Simulation summary

Crystal & Symmetry & Case & Theory & Result \\
\hline
Zr2CN & R-3m & - & r2SCAN meta-GGA & compression modulus 247 GPa \\
Al11O15N & P1 & neutral V_{O}, O-rich growth conditions & r2SCAN meta-GGA & defect formation energy 6.94 eV \\